Computed values

optB88-vdW//r²SCAN+rVV10 gives MoCl5 adsorbed on 0.25 ML O(hcp)/Ru(0001) in the (2×2) phase (lateral cell area: 1.01 nm²) (remark: not checked against measurements) an adsorption energy of the intact molecule, negative when bound of -3.58 eV.

transition-state theory on r²SCAN+rVV10 predicts that the reaction Si-H* + Mo(PhEt)2 → Si-Mo(PhEt)(PhEt·H)* (Mo(PhEt)2 = bis(ethylbenzene)molybdenum) on α-cristobalite SiO<sub>2</sub>(101) with a surface Si-H density of 4.9 nm⁻² (1.63 nm² slab cell, gas phase at 10 Pa) (remark: this method missed its lab check on sticking probabilities; a lower path may exist; the saddle may be that of another motion; with estimated vibrations) has an activation energy for reaction out of the adsorbed state from the Arrhenius equation at 250 °C of 1.76 eV, a log10 of the pre-exponential factor for the reaction from the adsorbed state in s⁻¹ at 250 °C of 13.9, a log10 k<sub>fwd</sub> (k<sub>fwd</sub> in s⁻¹, adsorbed reactant) at 250 °C of -3.1 and a log10 of the forward turnover frequency in s⁻¹ at 250 °C, neglecting the reverse reaction of -12.4.

transition-state theory on rev-vdW-DF2//r²SCAN+rVV10 predicts that the reaction Hf(MeCp)2Me(OMe) → Hf(MeCp)2(OMe)* + Me* (Hf(MeCp)2Me(OMe) = methoxo(methyl)bis(methylcyclopentadienyl)hafnium) at a full inhibitor layer of aniline (bound by aniline → C6H6N* + ½ H2; 2.7 per nm²), less one molecule per cell, on bare W(110) (1.48 nm² cell, gas at 10 Pa) (remark: not checked against measurements; a lower path may exist; a product has no bond to the surface, and might desorb; an unconfirmed saddle; with estimated vibrations) has a common logarithm of the rate coefficient for the reverse process (per second) at 250 °C of 7.0.

ωB97M-V//r²SCAN+rVV10 predicts that HfCl4 adsorbed on a full inhibitor layer of butyltrihydroxysilane (bound by Si(nBu)(OH)3 + OH* → SiC4H11O3* + H2O; 4.2 per nm²), less one molecule per cell, on a-HfO<sub>2</sub> with an OH site density of 6.7 sites/nm² (lateral cell area: 1.19 nm²) (remark: not checked against measurements; one patch of a glass that a learned potential made; the reference layer relaxed to a lower form) has an adsorption energy of the intact molecule, negative when bound of -1.77 eV.

transition-state theory on rev-vdW-DF2//r²SCAN+rVV10 gives the reaction Hf(NMe2)4 → Hf(NMe2)3* + NMe2* (Hf(NMe2)4 = tetrakis(dimethylamido)hafnium) at a full inhibitor layer of butyltrihydroxysilane (bound by Si(nBu)(OH)3 → SiC4H11O3* + ½ H2; 5.4 per nm²), less one molecule per cell, on bare (111) face of copper (1.48 nm² slab cell, gas phase at 10 Pa) (remark: not checked against measurements; a surface atom is drawn up, over an unknown barrier; from a constrained structure, not a true saddle; the final products' energy is unknown; the inhibitors move aside, over an unknown barrier; the reference layer relaxed to a lower form; with estimated vibrations) a log10 of the net rate per site in s⁻¹ at 150 °C, ignoring competing reactions of -47.3, a log10 of the net rate per site in s⁻¹ at 250 °C, ignoring competing reactions of -39.3 and a log10 of the net rate per site in s⁻¹ at 350 °C, ignoring competing reactions of -33.8.

optB88-vdW//r²SCAN+rVV10 predicts that the reaction F* + MoOCl4 → Cl* + MoOFCl3 on TiN(111) slab with F adatoms filling all the positions that would continue the N sublattice (lateral cell area: 0.93 nm²) (remark: not checked against measurements; a structure isn't fully relaxed; other bonds change too; the product isn't quite the equation's) has a reaction energy from the separated reactants to the separated products of 2.82 eV.